- (-111) crystal plane of beta-phase ZrF4, as a surface, reaction Zr* + F* + C2H6(g) → Zr(C2H5)* + HF(g) at a top Zr atom (originally bonded to 6 F), 1.80 nm² surface cell: rev-vdW-DF2//r2SCAN+rVV10 (remark: not checked against measurements) reaction energy of the ligand's uptake 2.35 eV
- Ru(0001)-(2×2) with 0.25 ML of O in hcp sites, Zr atom (bonded to 4 N, and to O and Ru of the surface) of intact adsorbed Zr(NMe2)4, surface concentration Γ = 0.99 nm⁻²: RPBE ΔSCF on r2SCAN+rVV10 geometries (remark: its lab check passed, but had no case like this; its calibration, in a metal, may not carry over; less sure for a transition metal in a compound) core-level Zr 3d5/2 binding energy (from the Fermi level, calibrated to one measured line) 180.09 eV
- gas-phase reaction [Al(iBu)3]2 → 2 Al(iBu)3: a collision-limit estimate on ωB97M(2)//PBE0-D3(BJ) (remark: not checked against measurements; at the collision or kT/h limit) log10 of an upper bound on the high-pressure rate constant in s⁻¹ (200 °C) 13.0
- dissociative electron attachment to gas-phase GaH2(OH2) yielding H⁻ and GaH(OH2): PBE0-D3(BJ)//ωB97X-D3(BJ) (remark: not checked against measurements) thermochemical threshold energy at 0 K 1.20 eV